Computed values

Formula  Case  Method  Remark  Result
MoOF3(ads) → MoOF2(ads) + F(ads) on Mo(110) at an O precoverage of 10.7 nm⁻²  simulation cell of 1.12 nm² in the surface plane  RPBE//rev-vdW-DF2  the layer rearranges into a higher form than its reference, and a lower one may exist; an adsorbed state may be short-lived; the layer has a lower arrangement that the search missed  E_a of the reverse step, with the products adsorbed apart as the reference 1.25 eV
the reaction CH3OH* → CH3O* + H* on Rh(111) precovered with 9.9 CO per nm²  1.01 nm² cell  RPBE//rev-vdW-DF2  the barrier may be too high, as the path starts above the reactants' lowest state  E_a of the reverse step, with the products adsorbed apart as the reference 0.87 eV; saddle-point energy with respect to the gaseous reactant 1.92 eV; difference in gas-referenced transition-state energy between the covered and clean surfaces (covered − clean) 1.02 eV
the reaction CHCC* → CH* + C2* on Si-terminated CoSi2(111) precovered with 16.1 Si per nm²  1.12 nm² cell  RPBE//rev-vdW-DF2  the barrier may be too high, as the path starts above the reactants' lowest state; the surface itself rearranges; the products may have a lower form, or attract  E_a of the reverse step, with the products adsorbed apart as the reference 0.92 eV
SiH4* → SiH3* + H* on Si-terminated C54-TiSi2(111) with 7.3 Cl/nm² preadsorbed  simulation cell of 1.36 nm² in the surface plane  rev-vdW-DF2  this method missed its lab check on clean surfaces' barriers; the surface itself rearranges; the layer rearranges into a lower form than its reference; an adsorbed state may be short-lived; the layer has a lower arrangement that the search missed; counts from the reactant's rearranged layer; the top may be too high, as its layer is in a higher form than the reactant's; may include a further rebuilding of the surface  E_a of the reverse step, with the products adsorbed apart as the reference 1.06 eV
the reaction Al(N(CH3)2)2* → Al(N(CH3)2)* + N(CH3)2* on Al-terminated θ-CuAl2(001) precovered with 13.7 O per nm²  1.46 nm² cell  optB88-vdW//rev-vdW-DF2  the same calculation in rev-vdW-DF2 missed its lab check on clean surfaces' barriers; the surface itself rearranges; the layer rearranges into a lower form than its reference; the layer has a lower arrangement that the search missed; the saddle has no imaginary mode on a rigid slab; may include a further rebuilding of the surface  E_a of the reverse step, with the products adsorbed apart as the reference 0.70 eV
transfer of one chlorine atom from SiH3Cl* to the surface, leaving SiH3*, on Ni/Si-terminated NiSi(111) with Si preadsorbed at an areal density of 2.6 nm⁻²  simulation cell of 1.16 nm² in the surface plane  RPBE//rev-vdW-DF2  the path may rise further; only an estimate, as no saddle converged  E_a of the reverse step, with the products adsorbed apart as the reference 1.56 eV; saddle-point energy with respect to the gaseous reactant 0.95 eV
HCOOH* → CHOH* + O* on EtCp-precovered Ru(0001) (1.3 EtCp/nm²)  simulation cell of 1.59 nm² in the surface plane  rev-vdW-DF2  this method missed its lab check on clean surfaces' barriers; an adsorbed state may be short-lived  E_a of the reverse step, with the products adsorbed apart as the reference 1.20 eV
MoSi2(112) surface reaction CO2* → CO* + O* (tetragonal structure, Si-terminated slab, 12.1 at./nm² of preadsorbed O)  simulation cell of 1.24 nm² in the surface plane  optB88-vdW//rev-vdW-DF2  the same calculation in rev-vdW-DF2 missed its lab check on clean surfaces' barriers; the surface itself rearranges; the layer rearranges into a higher form than its reference, and a lower one may exist; the layer has a lower arrangement that the search missed; the barrier may be too high, as the path starts above the reactants' lowest state; may include a further rebuilding of the surface  E_a of the reverse step, with the products adsorbed apart as the reference 1.17 eV
the reaction CH4* → CH3* + H* on Ir(111) precovered with 5.8 CH3C per nm²  1.03 nm² cell  RPBE//rev-vdW-DF2  -  E_a of the reverse step, with the products adsorbed apart as the reference 0.70 eV; saddle-point energy with respect to the gaseous reactant 1.49 eV; difference in gas-referenced transition-state energy between the covered and clean surfaces (covered − clean) 0.49 eV
AlH(CH3)2(ad) → Al(CH3)2(ad) + H(ad) on Al/Ni-terminated NiAl(110) precovered with CO at 8.5 × 10¹⁴ cm⁻²  simulation cell of 0.94 nm² in the surface plane  r2SCAN+rVV10//rev-vdW-DF2  the same calculation in rev-vdW-DF2 missed its lab check on clean surfaces' barriers; the products may have a lower form, or attract  E_a of the reverse step, with the products adsorbed apart as the reference 0.46 eV
reaction CH3C(CH2)CH3* → CH3C(CH2)CH2* + H* on Al-terminated RuAl(100) precovered with 1.9 tmm per nm²  1.07 nm² cell, tmm: trimethylenemethane  RPBE//rev-vdW-DF2  -  E_a of the reverse step, with the products adsorbed apart as the reference 1.39 eV; difference in gas-referenced transition-state energy between the covered and clean surfaces (covered − clean) 0.36 eV